When an In atom (neighbours O at 2.05, 2.05, 2.12, 2.16 and 2.31 Å; nearest metal Zn at 2.89 Å; 2.26 Å from the defect) at an O vacancy (charge +2; the missing O was bonded to 3 In and 1 Zn; nearest metals In at 2.3 Å, Zn at 2.4 Å, In at 2.7 Å, In at 2.8 Å and In at 3.0 Å) in amorphous InZnO_x (In/Zn = 2/1) is calculated with HSE06 on r²SCAN geometries (remark: such values missed their lab check, which had only other elements; a learned potential made the glass; includes a lasting rearrangement of the glass), the quadrupole coupling C_Q of ¹¹⁵In is -268 MHz and the field-gradient asymmetry η is 0.53.
We ran r²SCAN on an In atom (bonded to 6 O; 3.40 Å from the defect) at an O vacancy holding two H (charge +2; as one H on metal and a hydroxyl; the missing O was bonded to 2 In and 1 Ga; nearest metals Ga at 1.9 Å, In at 2.2 Å, In at 2.2 Å, In at 3.4 Å and In at 3.7 Å) in amorphous In-Ga oxide (In:Ga = 2:1) (remark: such values missed their lab check, which had only other elements; a learned potential made the glass; the sign means little, as η is near 1) and found that its quadrupole coupling C_Q of ¹¹⁵In is 310 MHz and its field-gradient asymmetry η is 0.94.
When an In atom (bonded to 6 O at 2.13 to 2.42 Å) in amorphous In-Ga-Zn-O (In:Ga:Zn = 3:2:1) (defect-free quenched configuration #6) is calculated with HSE06 on r²SCAN geometries (remark: such values missed their lab check, which had only other elements; a learned potential made the glass), the quadrupole coupling C_Q of ¹¹⁵In is -113 MHz.
When an In atom (bonded to 5 O; to 6 O without the defect; 2.99 Å from the defect) at interstitial H (charge -1; as a hydroxyl; nearest metals In at 2.5 Å, In at 2.6 Å, In at 2.6 Å, In at 2.7 Å and In at 3.0 Å) in amorphous In₂O₃ is calculated with HSE06 on r²SCAN geometries (remark: such values missed their lab check, which had only other elements; a learned potential made the glass; it may ionize in a larger cell; metals trap two of the electrons, and in HSE06 such forms are almost never as stable as charge +1; includes a lasting rearrangement of the glass; the sign means little, as η is near 1), the quadrupole coupling C_Q of ¹¹⁵In is 204 MHz.